Q: What does PBEsol ΔSCF on r2SCAN+rVV10 geometries give for a Zn atom (in C2H5Zn; bonded to C, and to 2 O of the surface) of the adsorbed product of the step O-H* + ZnEt2 → O-ZnEt* + C2H6 on hydroxylated wurtzite ZnO(10-10) with 3.0 terminal OH, 3.0 bridging OH and 3.0 H₂O per nm² (coverage 0.75 per nm²) (remark: its lab check passed, but had no case like this; the product may have lower forms)?
A: The zinc 2p3/2 core-electron binding energy shift (ΔCEBE) from the same level in the substrate is 0.99 eV.